First-principles data

DFT-PBEsol predicts that Zn₄TeSSe₂ [#6] has an electron band mass of 0.11 mₑ.
PBE+D3(BJ) gives Sb4O3S3 [C2] (remark: doubtful) an electron band mass of 0.45 mₑ.
GLLB-SC predicts that cubic cesium lead tribromide [#221] (-1.6% [111] uniaxial strain) has an electron band mass of 0.25 mₑ.
PBE+D3(BJ) predicts that ScBi₂SbTe₆ [#160] (biaxially strained by -1.2% in the (0001) plane) has an electron band mass of 0.69 mₑ.
DFT (LDA) gives ScIn2GaN4 [Cm] (-1.5% biaxial strain in the (001) plane) an electron band mass of 0.16 mₑ.
rSCAN gives In₄GaAlAs₆ [#8] an electron band mass of 0.03 mₑ.
DFT-r2SCAN predicts that Pb₃Ta₂O₈ [#5] has an electron band mass of 0.80 mₑ.
DFT-PBE gives Li₃Bi (trilithium bismuthide) [#225] (at 2 gigapascals) an electron band mass of 0.35 mₑ.
DFT-PBE gives omeiite (OsAs2) [Pnnm] (+1.5% biaxial strain in the (010) plane) an electron band mass of 0.30 mₑ.
DFT-PBE gives SrPbTi₂O₆ [#25] (biaxially strained by -2.25% in the (010) plane) (remark: doubtful) an electron band mass of 0.64 mₑ.
DFT-PBE gives sinoite (disilicon dinitride oxide) (+1% [100] uniaxial strain) an electron band mass of 0.45 mₑ.
DFT-PBE gives LaNbO4 [I41/a] an electron band mass of 3.38 mₑ.
rVV10 predicts that PbZrO3 [P4mm] (+3.6% biaxial strain in the (100) plane) has an electron band mass of 0.35 mₑ.
PBE+D3(BJ) predicts that WMo₃S₃Se₅ [#156] (biaxially strained by +1.6% in the (0001) plane) has an electron band mass of 0.73 mₑ.
DFT-PBE gives ordered Ga₀.₈Al₀.₂P [#44] (biaxially strained by -2.4% in the (001) plane) (remark: doubtful: differences from other cells or methods may come from unequal k-meshes, smearings or other settings) an electron band mass of 0.31 mₑ.
optB88-vdW predicts that NaLaSn2O6 [P4/mmm] has an electron band mass of 0.20 mₑ.